Calculated properties

crystal; space group; functional; remark; refractive index; birefringence; lab value
rock-salt SrO; Fm-3m; B3LYP; of the electrons alone, at long wavelengths; 1.82; 0.000; refractive index 1.871 (at 589 nm)